| Compound | Space group | Functional | Remark | ΔE_mix vs. P63/mmc Nb2AuC and P63/mmc Nb2SnC [meV atom⁻¹] |
|---|---|---|---|---|
| Nb4SnAuC2 | C2/m, #12 | r²SCAN | doubtful: the cell and its end members may not have kept one structure | -47.91 |